First-principles data

monoclinic HfO2 with a fluorinated (001) face carrying bridging fluorine at an areal density of 7.6 nm⁻², O atom (bonded to H and C, and to Hf of the surface; donating an H bond to O) of intact adsorbed EtOH, 0.95 nm⁻² coverage
functional: r2SCAN on r2SCAN+rVV10 geometries
remark: one of several forms of this termination; the surface is metastable, as it has a lower form
ground-state QTAIM charge of O: -1.25 e
final-state Bader charge of O, including the core-hole charge: -0.80 e
screening electrons gained by the adsorbate with the core hole (Bader count, which overstates charge transfer): 0.17